Crystal & Space group & Theory & dE_g/dP [meV/GPa] & Calculated ∂Eg/∂(ln V) [eV] & Calculated derivative of the smallest direct gap with respect to ln V [eV] & Bulk modulus B [GPa] \\
\hline
BiLuO3 & #15 & r2SCAN meta-GGA & -39.9 & 2.95 & 2.87 & 74.0 \\
NbAg3Se2S2 & #35 & r2SCAN+rVV10 & -12.0 & 0.31 & 0.28 & 25.9 \\